DFT results

Ba3Ta2O8 (space group R-3m) was studied in r2SCAN+D3(BJ)-ATM (remark: doubtful), where its hole mass (harmonic mean over directions) equals 4.791 m_e. Within r²SCAN, orthorhombic In2Ga3P3Se3 (space group #25) is found to have a hole mass (harmonic mean over directions) of 0.563 m_e. monoclinic Ca2MgAsClI2 (space group #6) was studied in PBEsol+U (remark: doubtful), where its hole mass (harmonic mean over directions) equals 1.008 m_e. monoclinic C2HgN2Te2 (space group #14) was studied in BEEF-vdW, where its hole mass (harmonic mean over directions) equals 1.135 m_e. Within r2SCAN+D4, monoclinic AgAl2Se3I (space group #8) is found to have a hole mass (harmonic mean over directions) of 1.078 m_e. Within r2SCAN-L, rhombohedral Ga5AlSb6 (space group #146) is found to have a hole mass (harmonic mean over directions) of 0.084 m_e. triclinic Zn2CdAl2Se6 (space group #1) was studied in r2SCAN+D4, where its hole mass (harmonic mean over directions) equals 1.022 m_e. monoclinic PbCu2SiSe2Te2 (space group #5) was studied in r²SCAN, where its hole mass (harmonic mean over directions) equals 0.832 m_e. trigonal KLaSrF6 (space group #143) was studied in PBEsol (remark: doubtful), where its hole mass (harmonic mean over directions) equals 2.062 m_e. rhombohedral CsRbCdSnCl6 (space group #146) was studied in r2SCAN+rVV10, where its hole mass (harmonic mean over directions) equals 0.676 m_e. Within r²SCAN, monoclinic BaHBrCl (space group #6) (remark: doubtful) is found to have a hole mass (harmonic mean over directions) of 1.136 m_e. half-Heusler LiAlSn was studied in r²SCAN, where its hole mass (harmonic mean over directions) equals 0.117 m_e.